Crystal; Space group; System; Method; Result
YHfCoNi; Pmc2₁; -; SCAN; density of states within about 0.2 eV of the Fermi level 0.731 states/eV per atom
Zr₃CN; R3c; (101̄0)-plane biaxial strain: +2%, cell clamped out of plane; DFT (LDA); "density of states within about 0.2 eV of the Fermi level 0.756 states/eV per atom; energy relative to the unstrained cell 16.42 meV/atom; mean in-plane stress, positive in tension 8.799 GPa"
TaW₂Mo; P2/m; +2% uniaxial strain parallel to [010]; WC; "density of states within about 0.2 eV of the Fermi level 0.387 states/eV per atom; mean Fermi velocity 7.686 10⁵ m/s"
SnZn2Te3; I4/mmm; -; DFT-PBE; density of states within about 0.2 eV of the Fermi level 0.304 states/eV per atom